First-principles data

[r2SCAN] Ta₃MnRu₂, (110)-oriented slab, around 9 Å in thickness: vacuum work function = 4.7 eV
[LDA] LaZnAsN in P63mc, (11-20) surface, 8.0 Å film: vacuum work function = 4.2 eV
[HSE06] hexagonal Mg₂RhAl₃ in P6₃/mmc, (101̄0) slab, slab thickness = 4.5 Å: vacuum work function = 3.8 eV
[r2SCAN] InTeS in Cmcm, (001) surface, 14.2 Å film: vacuum work function = 4.9 eV